{"formula": "Re⁺ + O⁻ ion-pair channel in gas-phase electron–ReO collisions", "xc": "CCSD(T)//ωB97X-D3(BJ)", "remark": "not checked against measurements; some of this molecule's thresholds have a large triples correction; a ground state's spin is unsure; lacks the spin-orbit correction", "thermochemical threshold energy at 0 K [eV]": 11.17}
{"formula": "process e⁻ + SiF2(OH) → SiF2 + OH⁻ (dissociative attachment, gas phase)", "xc": "PBE0-D3(BJ)//ωB97X-D3(BJ)", "remark": "not checked against measurements", "thermochemical threshold energy at 0 K [eV]": 1.87}
{"formula": "CF3⁻ + CH2I channel of dissociative attachment to CF3CH2I in the gas phase", "case": "parent molecule: 1,1,1-trifluoro-2-iodoethane", "xc": "B2GP-PLYP-D3(BJ)//ωB97X-D3(BJ)", "remark": "not checked against measurements", "thermochemical threshold energy at 0 K [eV]": 2.37}
{"formula": "the gas-phase dissociative electron attachment e⁻ + ZnH(NEt2) → ZnH + NEt2⁻", "xc": "ωB97M-V//ωB97X-D3(BJ)", "remark": "not checked against measurements", "thermochemical threshold energy at 0 K [eV]": 2.38}
{"formula": "SiF(OH)⁻ + OH channel of dissociative attachment to SiF(OH)2 in the gas phase", "xc": "PBE0-D3(BJ)//ωB97X-D3(BJ)", "remark": "not checked against measurements", "thermochemical threshold energy at 0 K [eV]": 3.35}
{"formula": "SiH2Br⁻ formation by electron attachment to gas-phase SiH2ClBr with loss of a neutral chlorine atom", "xc": "PBE0-D3(BJ)//ωB97X-D3(BJ)", "remark": "not checked against measurements", "thermochemical threshold energy at 0 K [eV]": 2.66}
{"formula": "reaction SiCl2(CO)(g) + e⁻ → SiCl(CO)⁺(g) + Cl⁻(g) + e⁻", "xc": "CCSD(T)//ωB97X-D3(BJ)", "remark": "not checked against measurements", "thermochemical threshold energy at 0 K [eV]": 7.76}
{"formula": "the gas-phase ion-pair formation e⁻ + InBr2 → InBr⁺ + Br⁻ + e⁻", "xc": "r²SCAN-D4//ωB97X-D3(BJ)", "remark": "not checked against measurements", "thermochemical threshold energy at 0 K [eV]": 7.50}